formula & space group & case & method & remark & result \\
\hline
N₂H₄ adsorbed on a (101̄5) ruthenium surface already carrying 1.8 acetylacetonate groups per square nanometer & - & 1.69 nm² cell, acac: acetylacetonate & rev-vdW-DF2 & - & adsorbate net charge from Bader charge analysis 0.25 e; change in surface work function after adsorption -0.16 eV; largest harmonic frequency of the adsorbed species 3401 cm^-1 \\
wurtzite GaN & P6₃mc & As(N)–As(N) pair, charge +1, spin 1/2, about Cs symmetry, nucleus: Ga with 2 N at 1.87 Å and 2 As at 2.29 Å, 2.29 Å from the atom with the most spin & PBEsol on HSE06 geometries & - & ⁶⁹Ga nuclear quadrupole coupling eQV_zz/h -37.7 MHz; Voronoi atomic spin population ρ 0.056 electrons \\
surface reaction AlH₂(CH₃)_ads → AlH₂_ads + CH₃_ads on Ni₂Al₃(101̄1), Al termination & - & - & rev-vdW-DF2 & this method missed its lab check & activation energy from the adsorbed reactant 0.67 eV; ETS − E(gas-phase reactant) -1.63 eV \\
Co deposition on an Co(0001) substrate by thermal ALD with sequential exposures to Co(CH₂CHCH₂)(CO)₃ and then O₂ & - & doses: 10 Pa for 2 s then 100 Pa for 10 s, with 5 s purges & a mean-field microkinetic model on optB88-vdW//rev-vdW-DF2 (worse than guessing on published processes) & this model missed its lab check; the growth of metal is probably false, as such processes give oxides; the model has no sink for the precursor's carbon, so any that stays limits growth; saturation is unsure, as dense layers rebuild the surface & ALD window lower temperature limit, 50–400 °C scan 125 °C \\